We ran r2SCANh on O48Sr24TeW7 (space group #2) and found that its theoretical band gap E_g is 4.47 eV.

We ran DFT-HSE06 on BiGe3Te6 (space group P21/m) and found that its theoretical band gap E_g is 0.00 eV.

When orthorhombic BaCu2S2 is calculated with HSE06+D3, the theoretical band gap E_g is 1.98 eV. Experiment gives it a band gap of 2.3 eV (α).

When rock-salt holmium monotelluride (space group #225) is calculated with r2SCAN+rVV10 (remark: 4f levels left out), the theoretical band gap E_g is 0.00 eV.

We ran GW (G0W0@r2SCAN) on hexagonal antiperovskite Ba3SbN (space group P63/mmc) (start: r²SCAN) and found that its theoretical band gap E_g is 1.58 eV.

When GeInTe (space group #166) is calculated with r2SCAN+rVV10, the theoretical band gap E_g is 0.00 eV.

We ran DD-r2SCANH with spin-orbit coupling on LiLuW2O8 (space group P2/c) and found that its theoretical band gap E_g is 6.06 eV.

We ran DD-r2SCANH with spin-orbit coupling on orthorhombic yttrium tungstate (space group #60) and found that its theoretical band gap E_g is 8.48 eV.

We ran DFT-HSE06 on Ga5P3Te3 (space group #25) and found that its theoretical band gap E_g is 0.34 eV.

When half-Heusler BiNiSc (space group #216) is calculated with DFT-HSE06, the theoretical band gap E_g is 0.26 eV.

When Al2SiSe (space group I-42d) is calculated with G0W0 with spin-orbit coupling, the theoretical band gap E_g is 2.05 eV.

We ran DFT-HSE06 on the cesium dysprosium zinc selenide CsDyZnSe3 (space group #63) (remark: 4f levels left out) and found that its theoretical band gap E_g is 3.01 eV.